When C7H9N3S in P2_1/c is calculated with r2SCAN+rVV10, the DOS effective mass md* of the conduction band is 3.5 mₑ, the effective density of states at the conduction band edge at 300 K is 1.7e+20 per cm³, the E_CB2 − E_CB1 is 0.00 eV, the valence-band hole effective mass is 7.5 mₑ, the mh* (DOS) is 9.1 mₑ and the 300 K effective density of valence-band states NV is 6.9e+20 per cm³.

When Tl2PbO4 in Fd-3m is calculated with r2SCAN, the DOS effective mass md* of the conduction band is 7.2 mₑ, the effective density of states at the conduction band edge at 300 K is 4.8e+20 per cm³, the E_CB2 − E_CB1 is 0.70 eV, the valence-band hole effective mass is 1.4 mₑ, the mh* (DOS) is 11 mₑ and the 300 K effective density of valence-band states NV is 9.2e+20 per cm³.

We ran r2SCAN on CaP2S6 in C2/c and found that its DOS effective mass md* of the conduction band is 2.9 mₑ, its effective density of states at the conduction band edge at 300 K is 1.3e+20 per cm³, its E_CB2 − E_CB1 is 0.12 eV, its valence-band hole effective mass is 1.9 mₑ, its mh* (DOS) is 2.4 mₑ and its 300 K effective density of valence-band states NV is 9.3e+19 per cm³.

We ran r2SCAN+rVV10 on C6H12PN3 in R3m and found that its DOS effective mass md* of the conduction band is 1.8 mₑ, its effective density of states at the conduction band edge at 300 K is 6.2e+19 per cm³, its E_CB2 − E_CB1 is 0.60 eV, its valence-band hole effective mass is 2.5 mₑ, its mh* (DOS) is 10 mₑ and its 300 K effective density of valence-band states NV is 8e+20 per cm³.